{"formula": "Pd2Mo2VTi", "sg": "Imma, No. 74", "xc": "DFT-r2SCAN", "average DOS within approximately ±0.4 eV of the Fermi level [states/eV per atom]": 0.633, "enthalpy of mixing ΔH_mix from the P4/nmm end members VMoPd and TiMoPd [meV atom⁻¹]": -9.406}
{"formula": "Mg14AlSn", "sg": "P312", "case": "neutral Mg vacancy (next to 2 Al and 10 Mg), 48-atom cell", "xc": "DFT-r2SCAN", "average DOS within approximately ±0.4 eV of the Fermi level [states/eV per atom]": 0.415}